Task: estimate the r2SCAN+rVV10 result for BiAuS2 (No. 13).
Answer: computed direct band gap with SOC 1.20 eV

Q: What does DFT-r2SCAN give for half-Heusler ZrRhBi?
A: The computed direct band gap with SOC is 1.45 eV.

Task: estimate the r2SCAN+rVV10 result for C26H18I2N2Pd (No. 2).
Answer: computed direct band gap with SOC 1.69 eV

Q: What does r2SCAN+rVV10 give for TlCdTeBr (No. 156)?
A: The computed direct band gap with SOC is 1.79 eV.

Task: estimate the r2SCAN+rVV10 result for PaOI3 (No. 12).
Answer: computed direct band gap with SOC 0.89 eV

Q: What does r2SCAN+rVV10 give for Li2PbSnCl6 (No. 146)?
A: The computed direct band gap with SOC is 3.35 eV.

Q: What does DFT-r2SCAN give for Rb2PbAs2O7 (No. 15)?
A: The computed direct band gap with SOC is 3.74 eV.

Q: What does r2SCAN+rVV10 give for RbSbP2S6 (No. 4)?
A: The computed direct band gap with SOC is 2.47 eV.

Q: What does r2SCAN+rVV10 give for LiTl2LuBr6 (No. 14)?
A: The computed direct band gap with SOC is 3.94 eV.

Q: What does DFT-r2SCAN give for Ra3Hf2O7 (No. 139)?
A: The computed direct band gap with SOC is 4.07 eV.

Task: estimate the r2SCAN+rVV10 result for C7H10I2N2OSe (No. 2).
Answer: computed direct band gap with SOC 2.15 eV

Task: estimate the DFT-r2SCAN result for YAgHg2F8 (No. 97).
Answer: computed direct band gap with SOC 0.92 eV